r2SCAN run on ScO (Fm-3m), (100) surface finished: specific surface energy = 1.08 J/m^2
r2SCAN run on (001)-oriented tetragonal AlRh₃BaP₂ surface (P4/nmm, No. 129), another termination finished: specific surface energy = 0.77 J/m^2
r2SCAN+rVV10 run on Ca2LaSiN (P4/mmm), (110) surface finished: specific surface energy = 0.98 J/m^2
PBE run on Th4CN3 (Pm-3m), (310) surface finished: specific surface energy = 1.34 J/m^2
r2SCAN+rVV10 run on (111)-oriented cubic Pd₃SrO₄ surface (Pm3̄n, No. 223) finished: specific surface energy = 1.75 J/m^2
r2SCAN+rVV10 run on (0001)-oriented trigonal Li₃TeI surface (P3̄m1, No. 164) finished: specific surface energy = 0.08 J/m^2
r2SCAN+rVV10 run on (101̄1)-oriented hexagonal LaHTe surface (P6₃/mmc, No. 194) finished: specific surface energy = 0.90 J/m^2
PBE run on La2Ru (Pnnm), (110) surface finished: specific surface energy = 0.66 J/m^2
r2SCAN+rVV10 run on (311)-oriented δ-tantalum nitride surface (remark: perhaps lowered by a distortion) finished: specific surface energy = 1.60 J/m^2
r2SCAN run on (211)-oriented cubic Pd₂SrBa surface (Fm3̄m, No. 225) finished: specific surface energy = 0.57 J/m^2
r2SCAN run on (0001)-oriented hexagonal AgBaGe surface (P6₃/mmc, No. 194) finished: specific surface energy = 0.81 J/m^2
r2SCAN run on (110)-oriented rutile magnesium fluoride surface (P4₂/mnm, No. 136) finished: specific surface energy = 0.78 J/m^2
r2SCAN run on (110)-oriented tetragonal Sn₂Sr₃O₇ surface (I4/mmm, No. 139) finished: specific surface energy = 1.20 J/m^2
r2SCAN+rVV10 run on (101̄2)-oriented trigonal CoNaS₂ surface (P3̄m1, No. 164), ISPIN = 1 finished: specific surface energy = 0.80 J/m^2
r2SCAN+rVV10 run on (110)-oriented orthorhombic PdRb₂Te₂ surface (Immm, No. 71) finished: specific surface energy = 0.30 J/m^2
r2SCAN+rVV10 run on (105)-oriented tetragonal BiOBr₂ surface (I4/mmm, No. 139) finished: specific surface energy = 0.34 J/m^2